Calculated properties

Crystal	Symmetry	System	Theory	Remark	Result
amorphous InGaZnO4 (cooled at 3 K/ps)	-	In atom (bonded to 5 O; to 6 O without the defect; 2.48 Å from the defect) at an O vacancy (charge +2; the missing O was bonded to 2 In and 1 Ga; nearest metals In at 2.5 Å, In at 2.6 Å, Ga at 2.6 Å, Ga at 3.2 Å and Zn at 3.2 Å)	DFT-r2SCAN	not checked against measurements; a learned potential made the glass; without the cell's charged background, about 0.2 eV higher per unit of positive charge; with the core hole its sign may differ	ΔE_B(In 1s, initial state) with respect to the pristine-film In average 0.55 eV; initial-state ΔBE(In 1s) vs. the same atom without the defect 0.36 eV
α-quartz SiO2	P3221	vacancy of Si, in its lowest form at each charge	DFT-r2SCAN	depends on the cell's size; not checked against measurements	P_min (q = 0), lowest principal value of the elastic dipole tensor P_ij (P > 0 for expansion) -21.3 eV; middle principal value of the elastic dipole tensor P_ij at q = 0 (positive = expands the crystal) 2.4 eV; highest principal component of the elastic dipole tensor, P_max (charge state 0, positive for expansion of the host) 11.6 eV